Computed values

tetragonal Rh3Ti2Ca (P4/mmm); r2SCAN; bulk modulus: 131 GPa
La3GaO6 (Cmc21); r2SCAN; bulk modulus: 124 GPa
Ti3InC4 (Pm-3m); r2SCAN; bulk modulus: 227 GPa
tetragonal AlPtZr4 (I422); r2SCAN; bulk modulus: 125 GPa
epsilon-Al8Fe5; r2SCAN; bulk modulus: 133 GPa
tetragonal Ni47VGe16 (I4/mmm); PBEsol; bulk modulus: 218 GPa
tetragonal CuNaO (I4/mmm); r²SCAN+U; bulk modulus: 53 GPa
Mn5Co6Ga (Immm); r2SCAN; bulk modulus: 203 GPa